AlB2-type chromium diboride (P6/mmm, #191) | r2SCAN | cell parameter a 2.981 Å | cell length c 3.055 Å | ρ 5.199 g/cc | nearest-neighbor distance averaged over all atoms 1.915 Å | average nearest-neighbor distance around Cr (CN = 12) 2.301 Å [expt.: a = 2.969 Å (hexagonal), density 5.2 g/cm³ (theoretical density)]
Sc6YInO12 (R-3, #148) | PBEsol | cell volume per atom 12.3 Å^3/atom
Al2Te4Se (I4/m, #87) | PET-OMAD-S (machine-learned potential) | Voigt–Reuss–Hill shear modulus 21.62 GPa | VRH Young's modulus 50.02 GPa | elastic stiffness coefficient c11 48.80 GPa | elastic stiffness coefficient c12 1.86 GPa | elastic stiffness coefficient c13 12.57 GPa | elastic stiffness coefficient c33 76.85 GPa
ZnIn4Sb4S (R3m, #160) | HSE12s | electron effective mass 0.04 mₑ
Mg2CdNi3Zn2 (Immm, #71), on the lattice of Mg2CdPd3Zn2 | HSE06 (remark: without LO-TO splitting) | top zone-centre optical mode 249 cm-1
SrCuIn3 (I4mm, #107) | PET-MAD-S 1.6 (machine-learned potential) | cell volume per atom 24.8 Å^3/atom
Be2Zn2S3Se (Pm, #6) | PBEsol (remark: without LO-TO splitting) | top zone-centre optical mode 544 cm-1
CsKBrI (R3m, #160), +1% uniaxial strain along [0001] | PBEsol+D3 | E_strained − E_unstrained 0.156 meV/atom | uniaxial stress (+ tensile, − compressive) 0.119 GPa